Computed values

- Rh on Zr's site in amorphous Zr41Si11N48, mean over sites: PBEsol on r²SCAN geometries (remark: not checked against measurements; a learned potential made the glass; some hops don't start from their lowest state; some hops differ from the host atom's; sites were chosen for an easy hop of the host's atom) E_bind to an adjacent Zr vacancy (> 0 for attraction) -0.30 eV, vacancy-hop activation energy relative to Zr self-diffusion (migration barrier difference minus binding energy) -0.67 eV
- amorphous ZrB₂ with one Zr atom replaced by Rh, mean value over the sites sampled: r²SCAN (remark: not checked against measurements; a learned potential made the glass; some hops differ from the host atom's; sites were chosen for an easy hop of the host's atom) E_bind to an adjacent Zr vacancy (> 0 for attraction) 0.11 eV, vacancy-hop activation energy relative to Zr self-diffusion (migration barrier difference minus binding energy) -0.16 eV
- amorphous Zr₄₁Si₁₁N₄₈ with one Zr atom replaced by Al, mean value over the sites sampled: RPBE on r²SCAN geometries (remark: not checked against measurements; a learned potential made the glass; sites were chosen for an easy hop of the host's atom) E_bind to an adjacent Zr vacancy (> 0 for attraction) -0.25 eV, migration energy for exchange with a neighbouring Zr vacancy 1.12 eV, vacancy-hop activation energy relative to Zr self-diffusion (migration barrier difference minus binding energy) -0.45 eV
- amorphous Zr₄₁Si₁₁N₄₈ with one Zr atom replaced by Ir, mean value over the sites sampled: RPBE on r²SCAN geometries (remark: not checked against measurements; a learned potential made the glass; some hops don't start from their lowest state; some hops differ from the host atom's; only 2 sites gave a value; sites were chosen for an easy hop of the host's atom) E_bind to an adjacent Zr vacancy (> 0 for attraction) 0.12 eV